Computed values

crystal  symmetry  functional  surface energy per unit area [J/m2]
tetragonal HfSe (001)  I4₁md  r2SCAN+rVV10  1.72